DFT results

CsKNa2Te2 [P4mm]
functional: PBEsol
electron band mass: 0.23 m_0